DFT results

gas-phase reaction AsMe2(OMe) → AsMe2 + OMe | a collision-limit estimate on ωB97M(2)//PBE0-D3(BJ) (remark: not checked against measurements) | upper-bound log10 k(p→∞) at 200 °C, with k in s⁻¹: -15.4 | upper-bound log10 k(p→∞) at 300 °C, with k in s⁻¹: -9.5 | upper-bound log10 k(p→∞) at 400 °C, with k in s⁻¹: -5.3